Calculated properties

XeF2 adsorbed on Si(111), with one CH3 on each top Si atom (coverage 0.87 per nm², intact) was studied in r2SCAN+rVV10 (remark: the gap nearly closes, so it's sensitive to the cell and method; at best metastable, as a reacted form is lower in r2SCAN+rVV10), where its shortest nonbonded distance from Xe of the adsorbed species to H of the substrate surface equals 3.17 Å and its largest Xe-F bond length change, adsorbed minus free molecule equals 0.008 Å.